Formula	Space group	System	Method	Magnetic moment of Cr (on the site nearest the fault plane) [μB]	Magnetic moment of Cr (far from the fault) [μB]
cubic intermetallic Al$_{3}$Sc	Pm$\bar{3}$m, #221	Cr_Al at the (111) APB, rigid-body shift (1/2)[1$\bar{1}$0]	r²SCAN	3.50	3.57